HISS run on scandium monotelluride (P6₃/mmc), -0.75% biaxial strain in the (10-10) plane finished: strain energy E_s = 1.034 meV/atom, average in-plane normal stress (+ tensile, − compressive) = -0.818 GPa
rev-vdW-DF2 run on HP1-SiS2 (P21/c), +2.4% shear strain between [010] and [100] finished: orientationally averaged effective hole mass (harmonic average) = 1.382 m_e, strain energy E_s = 0.479 meV/atom, tangential stress = 0.284 GPa
DFT-PBEsol run on MoAu₃ (R-3m) finished: average Fermi velocity = 5.240 10⁵ m/s, Voigt–Reuss–Hill shear modulus = 30.52 GPa, polycrystalline Young's modulus (Hill) = 87.11 GPa, elastic constant C11 = 250.0 GPa, elastic constant C12 = 210.1 GPa, elastic constant C13 = 147.0 GPa
DFT-PBEsol run on PtPd₂Al (P4/mmm) finished: frequency of the lowest Γ-point optical mode (negative values denote imaginary frequencies) = 113.5 cm-1
EAM (force field) run on Fe3Co4Ni5 (Pmm2), +0.5% biaxial strain in the (001) plane finished: strain energy E_s = 0.168 meV/atom, average in-plane normal stress (+ tensile, − compressive) = 0.587 GPa
DFT-r2SCAN run on Sn3Zn3Se4Te2 (P3m1) finished: cell volume per atom = 32 Å³ per atom
DFT-r2SCAN run on yttrium monocarbide (P6₃/mmc) finished: near-Fermi-level density of states (DOS, window half-width ≈ 0.2 eV) = 1.007 states/eV per atom, average Fermi velocity = 3.024 10⁵ m/s, structural energy difference relative to the Cmcm form = 248.1 meV/atom
DFT-HSE06 run on Ru4IrRhSi2 (P-4m2) finished: cell volume per atom = 13 Å³ per atom